DFT results

HSE06@PBE gives the (0 0 1) CaC2-type barium peroxide surface (16.9 Å film) an ionization potential (IP) of 5.72 eV.
PET-OMat-S (machine-learned potential) gives Ni₃PtGe₂Si₂ (space group Amm2) an isotropic shear modulus μ (Hill approximation) of 50.35 GPa, an E_VRH of 135.9 GPa and a Poisson's ratio νH in the Hill approximation of 0.350.
DFT (LDA) gives a two-dimensional (2D) nanosheet of cadmium chloride (CdCl₂) (space group R-3m) (2 layers) an ionization potential (IP) of 8.14 eV.
DFT-PBEsol predicts that W12TaMo (space group P-1) has a compression modulus of 313 GPa.
DFT-PBEsol gives the (11-20) VGe₂Sb surface (space group R3m) (5.4 Å film) a mean nearest-neighbour (NN) spacing of 2.507 Å and a film thickness (nucleus to nucleus) of 4.423 Å.
MACE-MPA-0 (machine-learned potential) gives Ti₂CaO₄ (space group Cmcm) a formation enthalpy of -3.11 eV per atom.
DFT (LDA) predicts that the (0 1 0) PdPtTe₄ surface (space group P2₁/c) (6.8 Å film) has an ionization potential (IP) of 5.05 eV.
DFT-PBE predicts that S_N (site 2 of 2) in beta-silicon nitride (1 in 24) has an a-axis length of 7.735 Å, a c of 2.959 Å, a ⟨dNN⟩ (dopant site, 3-fold coordination) of 2.160 Å and a volumetric strain based on volume per atom of 3.010 %.
DFT (LDA) predicts that In₄Se₃S (space group Pm-3m) has a formation enthalpy of -0.48 eV per atom.
PBE+D3(BJ) gives Cl substituting for S in BiSbSTe2 (space group R3m) (1 in 7) an a-axis length of 4.251 Å, a c of 28.64 Å, a ⟨dNN⟩ (dopant site, 6-fold coordination) of 3.082 Å and a volumetric strain based on volume per atom of 1.000 %.
PBE+D3(BJ) predicts that Bi₄AsTe₄Cl (space group C2/m) has an a-axis length of 19.70 Å, a b-axis lattice constant of 4.292 Å, a c of 7.456 Å, a volumetric mass density of 7.729 g/cc, a mean nearest-neighbour (NN) spacing of 3.034 Å and a conventional unit cell angle β of 96.84 degrees.
RPBE predicts that a (100) slab of gallium oxide (Ga₂O₃) (about 12 Å thick) has an ionization potential (IP) of 6.95 eV.
vdW-DF2 gives La2Zn6Sn3 (space group P-62m) an atomic volume of 24.6 A^3/atom.
DFT (LDA) predicts that a two-dimensional (2D) nanosheet of boron nitride (BN) (space group P-6m2) (4 layers) (remark: doubtful) has an ionization potential (IP) of 6.22 eV.
HSE06@PBE gives Sn_As in K₂GeAs₂ (space group C2/c) (1 in 12) a total spin magnetic moment of the cell of 1 Bohr magnetons and a largest local spin magnetic moment μ_spin of 0.172 Bohr magnetons.
DFT-PBEsol predicts that Zn₃Cd₂S₃Se₂ (space group R3m) (remark: without LO-TO splitting) has an ω_max(Γ) of 333 cm-1.
DFT-r2SCAN gives a (110) film of Li (about 10 Å thick, with Pb for the outermost Li) a density of electronic states g(E) within roughly 0.2 eV on either side of the Fermi level of 0.428 states/eV per atom.
DFT-PBEsol gives a two-dimensional (2D) nanosheet of SnZrS₂Se₂ (remark: doubtful) an E_vac − EF of 5.86 eV.
DFT-PBEsol gives a (11-20) slab of silver indium telluride (AgInTe₂) (space group R-3m) (4.2 Å film) a mean nearest-neighbour (NN) spacing of 2.616 Å, a film thickness (nucleus to nucleus) of 3.659 Å and a shortest interatomic distance of 2.561 Å.
DFT-r2SCAN predicts that V_Ge× (site 1 of 4) in Sn₅Ge₇ (space group C2) (24-atom cell, Sn-rich) (remark: doubtful: the reference from which the result counts may be unsound) has a formation energy E_f of 1.80 eV.
DFT (LDA) predicts that a (100) slab of nickel monosilicide (NiSi) (about 8 Å thick) has a density of electronic states g(E) within roughly 0.2 eV on either side of the Fermi level of 0.520 states/eV per atom.
SevenNet-0 (machine-learned potential) predicts that a neutral In vacancy (site 2 of 2) in ScIn3N4 (space group P4/mmm) (under -3% of biaxial strain in the (001) plane, 32-atom cell, from the pure elements) has a formation energy E_f of 0.92 eV.
HSE06@PBE gives a sheet of Hf3SeS5 an ionization potential (IP) of 7.38 eV.
r2SCAN+SOC predicts that Arᵢ× in Zn₄Se₂TeS (space group I-42m) (32-atom cell, from the pure elements) (remark: doubtful: it includes the strain energy of another functional's geometry) has a formation energy E_f of 3.90 eV.